NbSi3C2Ge2 (P3m1, #156) by rev-vdW-DF2 => DOS within ~0.4 eV of E_F 0.393 states/eV per atom
Ga2NAs (Pm, #6) by PW91 => DOS within ~0.4 eV of E_F 0.091 states/eV per atom
Ni6Fe5Mn (P4/mmm, #123) by WC => DOS within ~0.4 eV of E_F 0.969 states/eV per atom, near-E_F spin polarization -1.07 %, maximum site-projected spin moment 2.489 μ_B
δ3-molybdenum mononitride, +1.5% equibiaxial strain in (0001), other strain components zero by PBEsol => DOS within ~0.4 eV of E_F 0.397 states/eV per atom, total energy per atom referenced to zero strain 9.630 meV atom⁻¹, direction-averaged in-plane stress σ_ip (positive for tension) 11.02 GPa
NbW2TiO8 (Pmmm, #47) by RPBE => DOS within ~0.4 eV of E_F 0.468 states/eV per atom
Nb5Si3 (P63/mcm) by PBE (remark: doubtful: the average over energy may be far from the value at the Fermi level itself, and can even change the other way) => DOS within ~0.4 eV of E_F 0.704 states/eV per atom
RuIr2NbO8 (Cmm2), +1.6% uniaxial strain along [001] by LDA => DOS within ~0.4 eV of E_F 0.460 states/eV per atom, maximum site-projected spin moment 0.000 μ_B
Ruddlesden-Popper RuBa2O4 by PBEsol => DOS within ~0.4 eV of E_F 0.516 states/eV per atom
hexagonal Laves phase Fe2Hf by r²SCAN => DOS within ~0.4 eV of E_F 0.495 states/eV per atom, near-E_F spin polarization 0.40 %, maximum site-projected spin moment 2.422 μ_B
CuCoW8Si2 (P422, #89) by revPBE => DOS within ~0.4 eV of E_F 0.563 states/eV per atom, near-E_F spin polarization 2.48 %, maximum site-projected spin moment 0.375 μ_B
NbHfGe2O8 (P-4m2, #115), pressure: 4.5 GPa by LDA => DOS within ~0.4 eV of E_F 0.175 states/eV per atom
Li11Co2 (I-43m, #217) by LAK (remark: not the ground state) => DOS within ~0.4 eV of E_F 0.602 states/eV per atom, near-E_F spin polarization -49.58 %, maximum site-projected spin moment 2.063 μ_B
Ti2CN (Pmmm, #47), Pmmm ordering by AM05 => DOS within ~0.4 eV of E_F 0.322 states/eV per atom
InSrGe (Pnma, #62) by PBEsol => DOS within ~0.4 eV of E_F 0.344 states/eV per atom
Al8CoY2 (P4/mmm, #123) by rSCAN => DOS within ~0.4 eV of E_F 0.300 states/eV per atom
NbVAs2Cl2 (P2/m, #10) by PBEsol (remark: doubtful: the average over energy may be far from the value at the Fermi level itself, and can even change the other way) => DOS within ~0.4 eV of E_F 0.440 states/eV per atom